We ran r2SCAN+rVV10 on the reaction Si-CH3 + NH3 → Si-NH2 + CH4 of one molecule with one Si-CH3 bond in a-SiCN:H with 39 at.% H (modeled as Si₃₆N₂₂C₂₈H₅₄) (at a typical Si–C linkage of 1.87 Å, target Si bonded to 1 N and 3 C, leaving C to 3 H and 1 Si, with Si–C–X angles of 105°, 113° and 116°) (remark: this method missed its lab check on reaction energies; the glass is a bond-switching model) and found that its reaction Gibbs energy including by-product desorption to the gas phase at 25 °C and 1 bar of each gas is -0.78 eV, its reaction Gibbs energy including by-product desorption to the gas phase at 400 °C and 1 bar of each gas is -0.74 eV and its reaction Gibbs energy including by-product desorption to the gas phase at 900 °C and 1 bar of each gas is -0.67 eV.

We ran r2SCAN+rVV10 on the reaction Si-O + HBr → Si-Br + H-O of one molecule with one Si-O bond in Si₃₂C₁₆O₄₈H₃₂ model of organosilicate glass (SiCOH) in which one bridge in four is CH₂ (one typical bond, r = 1.62 Å, θ(Si–O–Si) = 144°, nearest neighbors of attacked Si: 4 O, of leaving O: 2 Si) (remark: this method missed its lab check on reaction energies; the glass is a bond-switching model; the attacked bond doesn't fully break) and found that its ΔGr (T = 25 °C, pi = 1 bar for every gas) is 1.46 eV, its ΔGr (T = 400 °C, pi = 1 bar for every gas) is 2.04 eV and its ΔGr (T = 900 °C, pi = 1 bar for every gas) is 2.79 eV.

We ran r2SCAN+rVV10 on the reaction Si-CH3 + HCl → Si-Cl + CH4 of one molecule with one Si-CH3 bond in amorphous organosilicate dielectric (SiCOH) averaging 0.33 methyl groups per silicon atom (simulated as Si₃₀C₁₀O₅₅H₃₀) (at a typical Si–C linkage of 1.83 Å, target Si bonded to 3 O and 1 C, leaving C to 3 H and 1 Si, with Si–C–X angles of 109°, 111° and 112°) (remark: this method missed its lab check on reaction energies; the glass is a bond-switching model) and found that its reaction Gibbs energy including by-product desorption to the gas phase at 25 °C and 1 bar of each gas is -0.93 eV, its reaction Gibbs energy including by-product desorption to the gas phase at 400 °C and 1 bar of each gas is -0.90 eV and its reaction Gibbs energy including by-product desorption to the gas phase at 900 °C and 1 bar of each gas is -0.83 eV.

We ran r2SCAN+rVV10 on the reaction B-N + H2 → B-H + H-N of one molecule with one B-N bond in amorphous SiBCN with 8% H (modelled as Si28B24N54C8H10) (at one 1.49 Å bond picked as typical, with the attacked B bonded to 2 N and 1 C, and the leaving N to 1 B and 2 Si at angles of 104° and 129° to the bond) (remark: this method missed its lab check on reaction energies; the glass is a bond-switching model; this glass's gap and easiest reactions may be those of defects) and found that its ΔGr (T = 25 °C, pi = 1 bar for every gas) is 0.88 eV, its ΔGr (T = 400 °C, pi = 1 bar for every gas) is 1.37 eV and its ΔGr (T = 900 °C, pi = 1 bar for every gas) is 2.05 eV.

We ran r2SCAN+rVV10 on the reaction Si-CH3 + HBr → Si-Br + CH4 of one molecule with one Si-CH3 bond in organosilicate glass (SiCOH) with two methyl groups to three Si (modelled as Si27C18O45H54) (at one 1.83 Å bond picked for a low transition state, with the attacked Si bonded to 3 O and 1 C, and the leaving C to 3 H and 1 Si at angles of 110°, 110° and 113° to the bond) (remark: this method missed its lab check on reaction energies; the glass is a bond-switching model) and found that its reaction Gibbs energy including by-product desorption to the gas phase at 25 °C and 1 bar of each gas is -0.87 eV, its reaction Gibbs energy including by-product desorption to the gas phase at 400 °C and 1 bar of each gas is -0.84 eV and its reaction Gibbs energy including by-product desorption to the gas phase at 900 °C and 1 bar of each gas is -0.77 eV.

We ran r2SCAN+rVV10 on the reaction Si-N + HCl → Si-Cl + H-N of one molecule with one Si-N bond in amorphous SiOCN with 11% H (modelled as Si40O40N18C10H14) (at one 1.74 Å bond picked as typical, with the attacked Si bonded to 3 O and 1 N, and the leaving N to 1 H and 2 Si at angles of 107° and 139° to the bond) (remark: this method missed its lab check on reaction energies; the glass is a bond-switching model; the attacked bond doesn't fully break) and found that its ΔGr (T = 25 °C, pi = 1 bar for every gas) is 1.37 eV, its ΔGr (T = 400 °C, pi = 1 bar for every gas) is 1.96 eV and its ΔGr (T = 900 °C, pi = 1 bar for every gas) is 2.73 eV.

When the reaction Si-O + NH3 → Si-NH2 + H-O of one molecule with one Si-O bond in normal-density SiO₂ continuous random network generated by bond switching (one typical bond, r = 1.61 Å, θ(Si–O–Si) = 132°, nearest neighbors of attacked Si: 4 O, of leaving O: 2 Si) is calculated with r2SCAN+rVV10 (remark: this method missed its lab check on reaction energies; the glass is a bond-switching model; the attacked bond doesn't fully break), the ΔGr (T = 25 °C, pi = 1 bar for every gas) is 1.87 eV, the ΔGr (T = 400 °C, pi = 1 bar for every gas) is 2.45 eV and the ΔGr (T = 900 °C, pi = 1 bar for every gas) is 3.17 eV.

When the reaction P=O + HF → P(F)-OH of one molecule with one P=O bond in BPSG oxide with atomic ratios B/Si = 3/14 and P/Si = 2/14 (simulation cell Si₂₈B₆P₄O₇₅) (at one 1.45 Å bond picked as typical, with the attacked P bonded to O at 1.45, O at 1.57, O at 1.57 and O at 1.58 Å, and the double bond's O to P at 1.45 Å, the 1st of 2 such) is calculated with r2SCAN+rVV10 (remark: this method missed its lab check on reaction energies; the glass is a bond-switching model), the ΔGr (T = 25 °C, pi = 1 bar for every gas) is 0.32 eV, the ΔGr (T = 400 °C, pi = 1 bar for every gas) is 0.91 eV and the ΔGr (T = 900 °C, pi = 1 bar for every gas) is 1.67 eV.